Simulation summary

At the r²SCAN level, rhodium monoboride [No. 194] shows a lowest optical phonon at the zone centre (negative if imaginary) of 210.1 cm⁻¹.

At the rVV10 level, Si2H7N3O2 [No. 2] shows a calculated smallest direct gap of 3.270 eV.

At the PET-MAD-S 1.6 (machine-learned potential) level, Ba3Ag2P4 [No. 12] shows a volume of 26 Å³ per atom.

According to revM11, ZnSnSSe [P63mc] (+1% biaxial strain in the (0001) plane, other dimensions held) has a calculated smallest direct gap of 5.356 eV.